{"compound": "Dy₂ZnS₄", "space_group": "Pnma", "system": "point defect Zn_Dy, lattice site 4a (0 0 0), growth environment most favourable for its incorporation", "method": "r2SCAN with HSE06 band edges", "defect formation energy E^f for a mid-gap Fermi level [eV]": 0.91}
{"compound": "C₄H₆AgN₃", "space_group": "I4̄2d", "system": "(100) face, terminated by 2 H over NH₂ (out of C₂NH₂), 2 C, 2 C (out of C₂NH₂) and 2 H", "method": "r2SCAN+rVV10", "outward relaxation of surface H atoms relative to the slab center [angstrom]": -0.33}
{"compound": "ZnAl2Se4", "space_group": "I-4", "system": "(110) surface, ending in half a plane of AlSe2 over ZnAlSe2, from the bulk band edges", "method": "DFT-r2SCAN", "IP [eV]": 6.94}
{"compound": "monoclinic HfO₂", "system": "Ca_Hf-V_O", "method": "DFT-HSE06", "remark": "the host may rearrange around Ca_Hf–v_O(+2); a lower state of Ca_Hf–v_O(+2) may be missing; the host may rearrange around Ca_Hf(0)", "binding energy of the complex ((Ca_Hf-V_O)²⁺ formed from Ca_Hf⁰ + V_O²⁺, energy cost of separating the pair) [eV]": 0.88}
{"compound": "CaGa₂Se₄", "space_group": "Fddd", "system": "point defect F_Se, 32h site at (0.0, 0.09, 0.25), under the most favorable growth conditions for the defect", "method": "r2SCAN with HSE06 band edges", "defect formation energy E^f for a mid-gap Fermi level [eV]": 1.83}
{"compound": "α-Ga₂O₃", "system": "(101̄1) face, terminated by O over Ga", "method": "DFT-r2SCAN", "outward relaxation of surface O atoms relative to the slab center [angstrom]": 0.14}
{"compound": "Ti₃W", "space_group": "Fm3̄m", "system": "Si in dilute solid solution", "method": "DFT-r2SCAN", "remark": "it replaces W", "enthalpy of dissolution per solute atom at saturation [eV]": 0.01, "volume change of the host lattice [Å³ per solute atom]": 0.1}
{"compound": "AlB2-type MnB₂", "space_group": "P6/mmm", "system": "Au in dilute solid solution", "method": "DFT-r2SCAN", "remark": "it replaces B", "enthalpy of dissolution per solute atom at saturation [eV]": 4.79, "volume change of the host lattice [Å³ per solute atom]": 18.5}
{"compound": "tolovkite (IrSbS)", "space_group": "P2₁3", "system": "interstitial S (Sᵢ) diffusion, path: the easiest", "method": "r2SCAN on a learned potential's paths", "activation barrier for hopping [eV]": 1.08}
{"compound": "CuCrZrS₄", "space_group": "Imma", "system": "(001) face, terminated by Cu over Cr₂S₄, from the bulk band edges", "method": "DFT-HSE06", "electron affinity [eV]": 5.06}
{"compound": "HfZrO₄", "space_group": "Pc", "system": "La_Zr-Sr_Hf, ordered arrangement of the alloy atoms", "method": "PBE0", "remark": "the host may rearrange around La_Zr–Sr_Hf(+1)", "ε(1+/0) − E_v [eV]": 1.00}
{"compound": "Ga₂TeS₂", "space_group": "I4₁md", "system": "point defect Te_Ga", "method": "r2SCAN+rVV10 with HSE06 band edges", "remark": "further charges may be stable", "ε(0/1-) − E_v [eV]": 1.36, "E_c − ε(0/1-) [eV]": 1.65, "ε(1-/3-) − E_v [eV]": 2.08, "E_c − ε(1-/3-) [eV]": 0.94}
{"compound": "BaLaAuTeSe₂", "space_group": "Cmcm", "system": "point defect V_Se", "method": "r2SCAN+rVV10 with HSE06 band edges", "remark": "further charges may be stable", "spectral width of the emission at T = 300 K (e⁻ capture, initial q = +2) [eV]": 0.48}
{"compound": "diamond cubic Si", "system": "point defect Coᵢ", "method": "r2SCAN with HSE06 band edges", "zero-phonon transition energy for hole capture by the q = 0 defect [eV]": 0.80, "d_FC (hole capture, initial charge state 0) [eV]": 0.06, "luminescence peak if a centre of charge 0 captures a hole radiatively [eV]": 0.74, "FWHM at 300 K of the luminescence from hole capture by a centre of charge 0 [eV]": 0.13}
{"compound": "NbO₂", "space_group": "I4₁/a", "system": "point defect F_O, 16f (0.1, 0.4, 0.01)", "method": "r2SCAN with HSE06 band edges", "remark": "further charges may be stable", "ε(1+/0) − E_v [eV]": 1.27, "E_c − ε(1+/0) [eV]": 0.01}
{"compound": "SmH2", "space_group": "Fm-3m", "method": "DFT-r2SCAN", "NN Sm–H separation [angstrom]": 2.33}